Computed values

When tetragonal BeHg<sub>3</sub>Se<sub>4</sub> (#121) is calculated with r2SCAN, the density is 7.47 g/cm³, the energy above competing phases is 29 meV/atom and the cohesive energy is 2.31 eV/atom.

We ran r2SCAN on trigonal Cu<sub>2</sub>SrGeS<sub>4</sub> (#154) and found that its electrons' distance to the next band at their edge is 0.61 eV, its holes' least distance to the next band, among the states near their edge is 0.00 eV, its hole mass in the lightest direction is 0.81 mₑ, its hole mass in the heaviest direction is 4.06 mₑ, its distance from the holes' edge to the other spin's is 0.00 eV and its holes' distance to the next band at their edge is 0.04 eV.

We ran RPBE on tetragonal Nb<sub>2</sub>Ti<sub>3</sub>(001) surface (#139) and found that its adsorption energy of H by RPBE is -0.86 eV.

When orthorhombic Pd<sub>3</sub>Sr<sub>2</sub>As<sub>3</sub> (#71) is calculated with r2SCAN, the calculated band gap is 0.00 eV.

As measured, AlP (F-43m) has a density of 2.4 g/cm³ (cubic, 300 K) and a cohesive energy of 193 kcal/mol (four-coordinate structure). When zinc blende AlP (#216) is calculated with r2SCAN, the density is 2.34 g/cm³, the energy above competing phases is -589 meV/atom and the cohesive energy is 4.24 eV/atom.

When monoclinic ZrK<sub>2</sub>Te<sub>3</sub> (#14) is calculated with r2SCAN, the net moment is 0.00 μB/atom.

When cubic Ga<sub>2</sub>CuRh (#225) is calculated with r2SCAN, the volume is 13.4 Å³/atom.

We ran the study of a defect in HSE06 (with r²SCAN's lattice and size correction) on substitutional vanadium on the Zn site in zincite (ZnO) and found that its defect's deepest level by HSE06, from the nearer band edge is 1.18 eV.